$\mathrm{C_{i}}^{×}$ in Ge$_{4}$Rh$_{6}$Zr in P$\bar{6}$m2, No. 187 (simulation box of 33 atoms) was studied in r2SCAN, where its mean density of states in a window of roughly ±0.4 eV centred on E$_{F}$ equals 0.424 states/eV per atom.

A neutral H interstitial in Mn2CuAs2O8 in P-1 (26-atom cell, from the pure elements) was studied in vdW-DF2 (remark: doubtful: it includes the strain energy of another functional's geometry), where its E$_{f}$ equals 0.3 eV.

ordered Al$_{2}$Se$_{1.5}$S$_{1.5}$ in Cm, No. 8 was studied in optB88-vdW, where its V/N equals 22 A^3/atom.

Within PBEsol, the (100) surface plane of BaPt$_{2}$Zn$_{2}$ in I4/mmm, No. 139 (4.3 Å slab) is found to have a vacuum work function of 3.6 eV.

Within r2SCAN, $\mathrm{Ge_{Al}}$ (site 4 of 6) in Al$_{6}$Co$_{2}$Ni$_{3}$Rh in P4mm, No. 99 (1 in every 24 substituted) (remark: doubtful) is found to have a total spin moment per cell of 4.559 μB.

Within r2SCAN, the (001) surface plane of Ir$_{2}$SiZr in Cmcm, No. 63 (10.3 Å slab) is found to have a vacuum work function of 4.4 eV.

A neutral In-on-Pt antisite (site 2 of 4) in Ti2Pt9In in P4/mmm (24-atom cell, from the pure elements) was studied in optB88-vdW (remark: doubtful: it includes the strain energy of another functional's geometry), where its E$_{f}$ equals 1.2 eV.

Within PBEsol, the (110) surface of TmCrO4 in I41/amd (5.0 Å film) is found to have a computed E$_{gap}$ of 0.0 eV.

The (100) surface of KAuCl2 in C2/m (12.2 Å film) was studied in r2SCAN+SOC, where its conduction band minimum below the vacuum level equals 2.5 eV.

CMoW in P$\bar{3}$m1, No. 164 was studied in LDA, where its mean density of states in a window of roughly ±0.4 eV centred on E$_{F}$ equals 0.502 states/eV per atom.

Fe$_{2}$PdPt$_{5}$ in I4/mmm, No. 139 was studied in EAM (force field) (remark: not the ground state), where its bulk modulus K equals 270 GPa.

The (110) surface plane of Ga$_{2}$NP in Pmc2$_{1}$, No. 26 (15.2 Å slab) was studied in LDA, where its conduction band minimum below the vacuum level equals 4.5 eV.

A neutral Ti vacancy (next to 4 C and 2 O) in Ti4C3O in Cmmm (32-atom cell) was studied in r2SCAN+D3(BJ)-ATM, where its mean density of states in a window of roughly ±0.4 eV centred on E$_{F}$ equals 0.253 states/eV per atom.

$\mathrm{Mg_{In}}$ (site 3 of 4) in Al$_{3}$As$_{2}$In$_{4}$Sb$_{5}$ in Cm, No. 8 (1 in every 12 substituted) was studied in r2SCAN, where its a-axis lattice constant equals 7.624 Å, its b equals 4.402 Å, its length of lattice vector c equals 25.63 Å, its average bond length at the dopant site (4 nearest neighbors) equals 2.754 Å and its volumetric strain based on volume per atom equals -0.559 %.

Within LDA, $\mathrm{V_{Hf}}^{×}$ in Ga$_{3}$Hf$_{3}$Ta$_{2}$ in P$\bar{3}$1m, No. 162 (simulation box of 48 atoms) is found to have a mean density of states in a window of roughly ±0.4 eV centred on E$_{F}$ of 0.678 states/eV per atom.

PbS$_{4}$Se$_{2}$Sn$_{5}$ in C2, No. 5 was studied in PET-MAD-S 1.6 (machine-learned potential), where its maximum phonon frequency at Γ (simulation cell) equals 207.8 cm⁻¹.

Within MS-PBEl, $\mathrm{B_{i}}^{×}$ in AuPd$_{2}$ in I4/mmm, No. 139 (simulation box of 27 atoms) is found to have a mean density of states in a window of roughly ±0.4 eV centred on E$_{F}$ of 1.000 states/eV per atom.

The (001) surface plane of CoMoNi$_{2}$ in Cmcm, No. 63 (6.2 Å slab) was studied in PBEsol, where its mean density of states in a window of roughly ±0.2 eV centred on E$_{F}$ equals 0.832 states/eV per atom.

Within SCAN, $\mathrm{Cd_{Al}}$ (site 2 of 4) in Al$_{4}$In$_{3}$N$_{8}$Sc in P3m1, No. 156 (25% Cd doping) is found to have a total spin moment per cell of 0.916 μB and a highest spin magnetic moment among all atomic sites of 0.628 μB.

Within HSE06, La2YSn in P4/mmm is found to have a bulk modulus K of 46 GPa.

In$_{3}$S$_{8}$TiY$_{3}$ in R$\bar{3}$m, No. 166 was studied in HSEsol, where its computed width of the largest electronic gap close to E$_{F}$ equals 0.416 eV and its computed energy separation between the highest filled and lowest empty states equals 0.416 eV.

trivanadium tetrasulfide (V$_{3}$S$_{4}$) in C2/m, No. 12 was studied in SOGGA (remark: not the ground state), where its net magnetization equals 0.3 μB per atom.

The (110) surface plane of PdRuSc$_{2}$ in P4/mmm, No. 123 (9.1 Å slab) was studied in v2-sregTM, where its vacuum work function equals 4.1 eV.

Within HISS, the (100) surface of InTaO3 in C2/m (9.5 Å film) is found to have a computed minimum direct energy gap of 1.647 eV.